At the r2SCAN meta-GGA level, cleavage through a sheet of V on Ta sites in the (10-10) plane of TaN (P-6m2) (WC-type structure, 2.95 V per nm² or 1 per 4 primitive cells of the plane, neutral cell, cut between atomic planes 1.70 Å apart, with N outermost on one side and Ta on the other, with V on the relaxed surface after cleaving, on the side cut with Ta outermost) (remark: r2SCAN probably overstates the clean faces' magnetism) shows a Bader charge on V of 1.34 e, a closest V-N contact of 2.083 Å, a V height above the topmost host atom of -0.41 Å and a V site moment, m(V) of 0.86 μ_B.